CsBeF₃ (space group Pnma) by hybrid DFT (HSE06) → theoretical bandgap 8.92 eV
BaPt2Ga2 (space group Fddd) by DFT (r2SCAN) → theoretical bandgap 0.00 eV
MgHgS₂ (space group R3m) by GW (G₀W₀@r2SCAN) → theoretical bandgap 1.93 eV
Li₂NpPuF₈ (space group I4̄) by hybrid DFT (HSE06) → theoretical bandgap 2.85 eV
HgS2O6F2 (space group P-3) by hybrid DFT (HSE06) → theoretical bandgap 4.82 eV
K3LiU3S8 (space group R-3m) by r2SCAN+rVV10 → theoretical bandgap 0.51 eV
Rb₄CuHg₃F₁₂ (space group I4/mmm) by DFT (r2SCAN) → theoretical bandgap 1.14 eV
K₃LaY₂Te₆ (space group C2/m) by hybrid DFT (HSE06) → theoretical bandgap 2.06 eV
EuNH (space group Pnma) by hybrid DFT (HSE06) → theoretical bandgap 0.07 eV
K₂CmF₆ (space group Immm) by hybrid DFT (HSE06) → theoretical bandgap 2.37 eV
Ba3Ga10GeO20 (space group C2/m) by DFT (r2SCAN) → theoretical bandgap 3.60 eV
RaCdF₄ (space group Cmc2₁) by hybrid DFT (HSE06) → theoretical bandgap 5.83 eV
SrCaCdF₆ (space group P3̄1c) by hybrid DFT (HSE06) → theoretical bandgap 7.17 eV
KSb (space group P2₁/c) by hybrid DFT (HSE06) → theoretical bandgap 1.23 eV; vs experiment: band gap 0.9 eV
La₂ZnNiO₆ (space group C2/m) by hybrid DFT (HSE06) → theoretical bandgap 2.06 eV
BaSmAgS₃ (space group Cmcm) by hybrid DFT (HSE06) (remark: 4f levels left out) → theoretical bandgap 2.44 eV